Simulation summary

[HSE] Be2BO2(BO3) [Ima2], temperature: 300: lattice thermal conductivity along c at 300 K by the Boltzmann equation in HSE06 = 30.48 W/(m K)
[Boltzmann equation in PET-MAD, on a structure that the potential relaxed and DFT didn't] CaTiPt2Sb2 [I-42d], temperature: 300: mean lattice thermal conductivity at 300 K by the Boltzmann equation in a learned potential = 3.24 W/(m K), lattice thermal conductivity in its best direction at 300 K by the Boltzmann equation in a learned potential = 3.24 W/(m K), lattice thermal conductivity in its worst direction at 300 K by the Boltzmann equation in a learned potential = 3.23 W/(m K), ratio of the best direction's lattice thermal conductivity to the worst's at 300 K by the Boltzmann equation in a learned potential = 1.00, mean lattice thermal conductivity with one isotope of each element at 300 K by the Boltzmann equation in a learned potential = 3.28 W/(m K), mean width of the phonons, as a share of their frequency, at 300 K by the Boltzmann equation in a learned potential = 1.00 %
[AMSET without the carriers' screening of phonons (r2SCAN's bands fitted to HSE06's, with spin-orbit coupling)] AuAlSiTe4 [I-4], temperature: 600, bands: hse06, carriers: holes, doping: 19: Seebeck coefficient with 10¹⁹ holes per cm³ at 600 K by AMSET = 286 μV/K, peak power factor with holes at 600 K by AMSET = 14.6 μW/(cm K²), peak power factor with holes at 600 K by AMSET along the best axis = 15.4 μW/(cm K²), ratio of the best axis's peak power factor with holes at 600 K by AMSET to the worst axis's at that doping = 1.2, peak figure of merit with holes at 600 K for an assumed lattice = 0.52
[r²SCAN] ErNiZnSi2 [Cmmm]: formation energy = -0.53 eV per atom